First-principles data

Formula, Space group, System, Functional, Remark, Result
Ba2LaNbO6 (010) surface, No. 12, 12.3 Å thick layer, PBE, -, computed band gap 2.5 eV
CaMgS2 (11-20) surface, No. 166, 7.7 Å thick layer, PBEsol, -, mean distance to the nearest neighbour 2.522 Å; distance between the film's outermost nuclei 5.948 Å; shortest distance between two atoms 2.431 Å
MnP-type CrP (100) surface, -, 10.7 Å thick layer, LDA, doubtful, density of states within about 0.2 eV of the Fermi level 0.967 states/eV per atom; spin polarisation near the Fermi level -8.49 %; largest spin moment on one atom 1.212 μB
Pt2Ni6GeSi3, Pm, "As substituting for Si (site 1 of 3), 1 in 6", PBEsol, -, lattice constant a 5.928 Å; lattice constant b 3.558 Å; lattice constant c 6.992 Å; mean distance from the doped site to its 10 nearest neighbours 2.585 Å; change in volume per atom 3.323 %
Si5GeN8, I-4, -, LDA, doubtful, hole mass (harmonic mean over directions) 1.377 m_e
α-Si3N4, -, "carbon dopant on a nitrogen site (site 4 of 4), 1/16 substitution", PET-OMat-S (machine-learned potential), -, substitution energy 3.7 eV
NbAl12 (001) surface, No. 204, 3.8 Å thick layer, LDA, -, work function 4.2 eV
GeHf4SnN8, Pm, -, PBE, -, formation energy -0.9 eV per atom